Computed values

| Crystal | Symmetry | Case | Functional | Result | measured |
|---|---|---|---|---|---|
| Fe2IrCo2NiGa2 | P-4m2 | - | vdW-DF-cx | net spin moment 1.05 Bohr magnetons per atom | - |
| Zr2NiAs2 | P63/mmc | - | PET-OMat-S (machine-learned potential) | volume 17.9 Å^3/atom | - |
| BaSiN<sub>2</sub>O<sub>8</sub> | C2/m | - | SevenNet-0 (machine-learned potential) | lowest ω<sub>opt</sub>(Γ) (< 0 if imaginary) 76.09 1/cm | - |
| SrIrCo | Imma | - | SevenNet-0 (machine-learned potential) | lowest ω<sub>opt</sub>(Γ) (< 0 if imaginary) -60.04 1/cm | - |
| Ti<sub>3</sub>GaC | Pm-3m | - | r2SCAN+SOC | D(E) averaged from about 0.2 eV below to about 0.2 eV above E<sub>F</sub> 0.571 states/eV per atom | - |
| Zr<sub>3</sub>NiO | Cmcm | +1% uniaxial strain along [100] | EV93 | D(E) averaged from about 0.2 eV below to about 0.2 eV above E<sub>F</sub> 0.716 states/eV per atom | - |
| MgPd<sub>6</sub>Al | P4/mmm | - | HSE06 | bulk modulus B<sub>0</sub> 148 GPa | - |
| B1 TlCl | - | +2% biaxial strain in the (110) plane | DD-r2SCANH | calculated minimum direct band gap 3.713 eV | unstrained TlCl (Pm-3m): smallest direct gap 3.42 eV |